Computed values

[hybrid DFT (HSE06)] interstitial H in amorphous InGaZnO4 (cooled at 3 K/ps) (remark: a learned potential made the glass; not checked against measurements; the RPA puts such levels lower in energy): s.d. across samples of the charge transition level (CTL) for +1/-1 (each charge at its own lowest-energy site, hydride-only data for charge -1) = 0.11 eV
[hybrid DFT (HSE06)] hydrogen interstitial in a-In2O3 (remark: a learned potential made the glass; not checked against measurements; the RPA puts such levels lower in energy; some of its traps are shallow in r2SCAN, and may ionise in a larger cell): standard deviation over samples of the +1/-1 transition level, between each charge's most stable site = 0.17 eV
[HISS] interstitial hydrogen in amorphous indium zinc oxide (In:Zn = 1:2) (remark: a learned potential made the glass; not checked against measurements; some of its traps are shallow in r2SCAN, and may ionise in a larger cell): standard deviation over samples of the +1/-1 transition level, between each charge's most stable site = 0.13 eV
[hybrid DFT (HSE06)] interstitial H in a non-crystalline In-Ga-Zn mixed oxide (In:Ga:Zn = 2:2:1 by moles of metal) (remark: a learned potential made the glass; not checked against measurements; the RPA puts such levels lower in energy): s.d. across samples of the charge transition level (CTL) for +1/-1 (each charge at its own lowest-energy site, hydride-only data for charge -1) = 0.11 eV
[DD-PBE0] O-site vacancy in amorphous quaternary In–Ga–Zn–O, In:Ga:Zn = 2:1:3 (remark: a learned potential made the glass; not checked against measurements; some of its traps are shallow in r2SCAN, and may ionise in a larger cell): standard deviation over samples of the +2/0 transition level, between each charge's most stable site = 0.17 eV
[HISS] O-site vacancy in amorphous quaternary In–Ga–Zn–O, In:Ga:Zn = 1:3:2 (remark: a learned potential made the glass; not checked against measurements): standard deviation over samples of the +2/0 transition level, between each charge's most stable site = 0.20 eV
[hybrid DFT (HSE06)] O-site vacancy in amorphous quaternary In–Ga–Zn–O, In:Ga:Zn = 1:3:6 (remark: a learned potential made the glass; not checked against measurements; the RPA puts such levels lower in energy): standard deviation over samples of the +2/0 transition level, between each charge's most stable site = 0.12 eV
[HSE06 (relaxed in HSE06)] interstitial hydrogen in amorphous indium gallium oxide (In:Ga = 1:1) (remark: a learned potential made the glass; not checked against measurements; the RPA puts such levels lower in energy): s.d. across samples of the charge transition level (CTL) for +1/-1 (each charge at its own lowest-energy site, hydride-only data for charge -1) = 0.08 eV
[HISS] interstitial H in a non-crystalline In-Ga-Zn mixed oxide (In:Ga:Zn = 1:4:1 by moles of metal) (remark: a learned potential made the glass; not checked against measurements): s.d. across samples of the charge transition level (CTL) for +1/-1 (each charge at its own lowest-energy site, hydride-only data for charge -1) = 0.21 eV
[HISS] interstitial hydrogen in amorphous gallium zinc oxide (Ga:Zn = 1:2) (remark: a learned potential made the glass; not checked against measurements): s.d. across samples of the charge transition level (CTL) for +1/-1 (each charge at its own lowest-energy site, hydride-only data for charge -1) = 0.23 eV, standard deviation over samples of the +1/-1 transition level, between each charge's most stable site = 0.25 eV
[HISS] O-vacancy defect in an a-Ga-Zn-O film composition of Ga:Zn = 1:1 (atomic) (remark: a learned potential made the glass; not checked against measurements): standard deviation over samples of the +2/0 transition level, between each charge's most stable site = 0.21 eV
[DFT (r2SCAN)] interstitial H in amorphous In-Ga-Zn oxide (In:Ga:Zn = 2:1:1) (remark: a learned potential made the glass; not checked against measurements; the RPA puts such levels lower in energy): s.d. across samples of the charge transition level (CTL) for +1/-1 (each charge at its own lowest-energy site, hydride-only data for charge -1) = 0.11 eV
[HISS] interstitial H in amorphous In-Ga-Zn oxide (In:Ga:Zn = 5:1:3) (remark: a learned potential made the glass; not checked against measurements; some of its traps are shallow in r2SCAN, and may ionise in a larger cell): standard deviation over samples of the +1/-1 transition level, between each charge's most stable site = 0.15 eV
[HSE06 (relaxed in HSE06)] interstitial H in amorphous In-Ga oxide (In:Ga = 3:1) (remark: a learned potential made the glass; not checked against measurements; the RPA puts such levels lower in energy): s.d. across samples of the charge transition level (CTL) for +1/-1 (each charge at its own lowest-energy site, hydride-only data for charge -1) = 0.14 eV
[DFT (r2SCAN)] interstitial H in a non-crystalline In-Ga-Zn mixed oxide (In:Ga:Zn = 4:1:1 by moles of metal) (remark: a learned potential made the glass; not checked against measurements; the RPA puts such levels lower in energy; some of its traps are shallow in r2SCAN, and may ionise in a larger cell): standard deviation over samples of the +1/-1 transition level, between each charge's most stable site = 0.13 eV
[DD-PBE0] interstitial H in a non-crystalline In-Ga-Zn mixed oxide (In:Ga:Zn = 3:2:1 by moles of metal) (remark: a learned potential made the glass; not checked against measurements): s.d. across samples of the charge transition level (CTL) for +1/-1 (each charge at its own lowest-energy site, hydride-only data for charge -1) = 0.14 eV
[DFT (r2SCAN)] O-site vacancy in amorphous quaternary In–Ga–Zn–O, In:Ga:Zn = 1:2:1 (remark: a learned potential made the glass; not checked against measurements; the RPA puts such levels lower in energy): standard deviation over samples of the +2/0 transition level, between each charge's most stable site = 0.17 eV